DFT results

* monoclinic ordered Mg$_{0.5}$Cd$_{0.5}$Te (No. 8), Cd self-interstitial, growth conditions most conducive to defect formation: r²SCAN+rVV10 with HSE06 band edges (remark: further charges may be stable) formation energy at the VBM for charge state +2 -1.18 eV, formation energy at the VBM for charge state +1 0.47 eV, formation energy at the VBM for charge state 0 2.03 eV
* orthorhombic Ga$_{2}$Al$_{2}$As$_{2}$O$_{9}$ (No. 55), vanadium substituting for As, growth conditions most conducive to defect formation: r²SCAN with HSE06 band edges formation energy at the VBM for charge state +2 -0.64 eV, formation energy at the VBM for charge state +1 0.12 eV, formation energy at the VBM for charge state -2 9.72 eV
* trigonal SrMg$_{2}$N$_{2}$ (No. 164), O substituting for N, growth conditions most conducive to defect formation: r²SCAN with HSE06 band edges formation energy at the VBM for charge state +1 -0.92 eV
* CaH2P2O7 (C2/c), interstitial H, in the growth that favours it most: r²SCAN with HSE06 band edges formation energy at the VBM for charge state -1 6.11 eV
* tetragonal KNaLaNbO$_{5}$ (No. 129), W substituting for Nb, growth conditions most conducive to defect formation: r²SCAN with HSE06 band edges formation energy at the VBM for charge state +1 -3.71 eV, formation energy at the VBM for charge state 0 0.51 eV, formation energy at the VBM for charge state -1 5.47 eV
* triclinic ordered Hf$_{0.75}$Zr$_{0.25}$O$_{2}$ (No. 2), Nb substituting for Hf, 2i site at (0.22, 0.21, 0.98), under the growth conditions most favorable for the defect: r²SCAN with HSE06 band edges (remark: further charges may be stable) formation energy at the VBM for charge state +1 -3.42 eV, formation energy at the VBM for charge state 0 0.46 eV, formation energy at the VBM for charge state -1 4.86 eV
* tetragonal CaGeO$_{3}$ (calcium metagermanate) (No. 88), Al substituting for Ge, 8d site (0, 0, 0.5), growth conditions most favorable to the defect: r²SCAN with HSE06 band edges (remark: further charges may be stable) formation energy at the VBM for charge state +1 2.53 eV, formation energy at the VBM for charge state 0 1.61 eV, formation energy at the VBM for charge state -1 2.81 eV
* Sr2ScGaO5 (Ima2), Mg on Ga's site, in the growth that favours it most: r²SCAN with HSE06 band edges formation energy at the VBM for charge state 0 1.25 eV
* AlSnSbO6 (P-31c), Nb on Sn's site, in the growth that favours it most: r²SCAN with HSE06 band edges (remark: further charges may be stable) formation energy at the VBM for charge state +1 -2.42 eV, formation energy at the VBM for charge state 0 0.76 eV
* wurtzite GaN (P63mc), As on N's site, in the growth that favours it most: r²SCAN with HSE06 band edges formation energy at the VBM for charge state 0 3.08 eV
* orthorhombic trizirconium tetranitride, O substituting for N, Wyckoff position 4c at (0.01, 0.25, 0.77), chemical potentials set by the host's decomposition phases: r²SCAN with HSE06 band edges (remark: further charges may be stable) formation energy at the VBM for charge state 0 0.54 eV
* monoclinic Ga$_{4}$TiO$_{8}$ (No. 12), Al substituting for Ti, growth conditions most conducive to defect formation: r²SCAN with HSE06 band edges (remark: further charges may be stable) formation energy at the VBM for charge state 0 1.52 eV
* InGa2N3 (Cmc21), interstitial N, in equilibrium with the phases into which the crystal would decompose: r²SCAN with HSE06 band edges (remark: further charges may be stable) formation energy at the VBM for charge state +3 1.79 eV
* CuNb13O33 (C2/m), Cu on Nb's site, site 4i at 0.14 0 0.97, in the growth that favours it most: r²SCAN with HSE06 band edges (remark: further charges may be stable; By its imaginary polar vibration the perfect crystal would distort at 0 K, and these numbers are for the undistorted form) formation energy at the VBM for charge state -2 4.74 eV, formation energy at the VBM for charge state -3 4.91 eV, formation energy at the VBM for charge state -4 6.84 eV
* MgHf2O5 (Cmcm), Hf on Mg's site, in the growth that favours it most: r²SCAN with HSE06 band edges formation energy at the VBM for charge state +2 -8.73 eV, formation energy at the VBM for charge state +1 -3.21 eV, formation energy at the VBM for charge state 0 1.94 eV, formation energy at the VBM for charge state -1 7.32 eV, formation energy at the VBM for charge state -2 12.91 eV, formation energy at the VBM for charge state -3 19.09 eV
* monoclinic hafnium dioxide (No. 14), Au interstitial defect, growth conditions most conducive to defect formation: r²SCAN with HSE06 band edges (remark: further charges may be stable) formation energy at the VBM for charge state +3 -1.23 eV
* antiperovskite K$_{3}$OI, Cl substituting for O, growth conditions most conducive to defect formation: r²SCAN+rVV10 with HSE06 band edges (remark: further charges may be stable) formation energy at the VBM for charge state +1 -1.12 eV, formation energy at the VBM for charge state 0 1.18 eV
* rhombohedral Ba$_{3}$(PO$_{4}$)$_{2}$ (tribarium phosphate) (No. 166), Eu substituting for Ba, Wyckoff position 3a at (0, 0, 0), chemical potentials most favourable to the defect: r²SCAN with HSE06 band edges formation energy at the VBM for charge state +1 -2.12 eV, formation energy at the VBM for charge state 0 0.32 eV
* monoclinic BiScO$_{3}$ (bismuth scandium oxide) (No. 15), Sn substituting for Bi, growth conditions most conducive to defect formation: r²SCAN with HSE06 band edges formation energy at the VBM for charge state +1 -0.56 eV
* Ca4Si2O7F2 (P21/c), interstitial O, in the growth that favours it most: r²SCAN with HSE06 band edges formation energy at the VBM for charge state +2 0.80 eV
* orthorhombic Ba$_{2}$OSe (No. 31), O self-interstitial, growth conditions most conducive to defect formation: r²SCAN+rVV10 with HSE06 band edges (remark: further charges may be stable) formation energy at the VBM for charge state +2 1.44 eV, formation energy at the VBM for charge state 0 1.01 eV, formation energy at the VBM for charge state -1 2.12 eV, formation energy at the VBM for charge state -2 3.60 eV
* ZnWO4 (P2/c), Nb on W's site, in the growth that favours it most: r²SCAN with HSE06 band edges formation energy at the VBM for charge state 0 1.96 eV, formation energy at the VBM for charge state -1 2.81 eV
* orthorhombic Ba$_{2}$Nb$_{2}$O$_{7}$ (No. 36), missing O atom, Wyckoff position 4a at (0, 0.3, 0.21), chemical potentials most favourable to the defect: r²SCAN with HSE06 band edges (remark: further charges may be stable) formation energy at the VBM for charge state 0 1.93 eV
* trigonal BiB$_{2}$O$_{4}$F (No. 145), Pb substituting for Bi, growth conditions most conducive to defect formation: r²SCAN with HSE06 band edges formation energy at the VBM for charge state +1 0.20 eV